First-principles data

zinc-blende GaAs (F-43m), Cl on As's site, charge +1, spin 1/2, about C3v symmetry, nucleus: As with 4 Ga at 2.44 to 2.46 Å, 2.46 Å from the atom with the most spin, mean of 3 alike / HSE06 (remark: this charge is never the stable one; the isotropic part lacks core polarization; in a test radical the isotropic part was over 25% off the all-electron value) / arsenic-75 hyperfine tensor eigenvalue with the smallest absolute value 110 MHz / ⁷⁵As A-tensor principal value (second largest in magnitude) 115 MHz / ⁷⁵As A-tensor principal value A_3 (ordered by increasing magnitude) 157 MHz
β-Si3N4 (P63/m), As on N's site, charge -1, spin 1/2, on the N site with 3 Si at a mean 1.74 Å, about C1 symmetry, nucleus: As with 3 Si at 2.15 to 2.25 Å, part of the defect, 2.25 Å from the atom with the most spin / HSE06 (remark: this charge is never the stable one; the isotropic part lacks core polarization; in a test radical the isotropic part was over 25% off the all-electron value) / arsenic-75 hyperfine tensor eigenvalue with the smallest absolute value 8.83 MHz / ⁷⁵As A-tensor principal value (second largest in magnitude) 9.18 MHz / ⁷⁵As A-tensor principal value A_3 (ordered by increasing magnitude) 15.4 MHz